DFT results

formula & case & functional & remark & result \\
\hline
clean TiN(100) surface & reaction [C6H6N]* + Co(CO)3(NO) → [C6H6N]Co(CO)2(NO)* + CO at a full inhibitor layer of aniline (bound by aniline → C6H6N* + ½ H2; 4.5 per nm²), A = 1.78 nm² per cell & r2SCAN+rVV10 & not checked against measurements & adsorbed-product state energy with respect to the isolated reactants 2.12 eV; reaction energy to the fully separated products, referenced to the separated reactants 2.13 eV \\
amorphous HfO2 film surface with an areal OH density of 6.7/nm² & reaction [C7H7N]H* + Hf(NMe2)4 → [C7H7N]Hf(NMe2)3* + HNMe2 (Hf(NMe2)4 = tetrakis(dimethylamido)hafnium) at a full inhibitor layer of p-toluidine (bound by toluidine + OH* → C7H8N* + H2O; 4.2 per nm²), less one molecule per cell,, A = 1.19 nm², P = 10 Pa & transition-state theory on optB88-vdW//r2SCAN+rVV10 & not checked against measurements; an unconfirmed saddle; one patch of a glass that a learned potential made; other bonds change too; with estimated vibrations & Arrhenius activation energy referenced to the adsorbed state at 250 °C 1.99 eV; base-10 logarithm of the unimolecular rate constant from the adsorbed state in s⁻¹ at 250 °C -10.1; log10 kr (reverse reaction, kr in s⁻¹) at 250 °C 9.3; log10 of the reaction probability per surface collision at 250 °C -19.0 \\
bare W(110) slab & reaction C4H9S* + NH3 → BuSH + NH2* at a full inhibitor layer of butanethiol (bound by BuSH → C4H9S* + ½ H2; 6.1 per nm²), A = 1.48 nm² per cell & optB88-vdW//r2SCAN+rVV10 & r2SCAN+rVV10 missed its lab check on layers' densities and losses; includes a rearrangement of the surface & reaction barrier from the adsorbed state 1.37 eV \\
amorphous SiO2 with 4.1 OH per nm² & reaction CCTBA → Co2(CO)5(C6H10)* + CO (CCTBA = dicobalt hexacarbonyl tert-butylacetylene) at a full inhibitor layer of (dimethylamino)trimethylsilane (bound by SiMe3(NMe2) + H* → SiC3H9* + C2H7N; 2.8 per nm²), 1.45 nm² cell & rev-vdW-DF2//r2SCAN+rVV10 & not checked against measurements; from a constrained structure, not a true saddle; one patch of a glass that a learned potential made; the slab has a lower form & energy of the transition state with respect to the separated reactants 3.82 eV; reaction barrier from the adsorbed state 4.37 eV; shift of the transition-state energy by the inhibitor, inhibited less uninhibited surface, each at its best site 3.14 eV \\